DFT results

Formula  Symmetry  Case  Functional  Mean lattice thermal conductivity in grains of 1 nm at 300 K by the Boltzmann equation in r2SCAN, with one element's mass changed [W/(m K)]
Mg4ZnSe5  R3m  temperature: 300, grain: 1, mass of: Se, mass: 127.6  Boltzmann equation in r2SCAN+rVV10, with Se's mass set to 127.6  0.49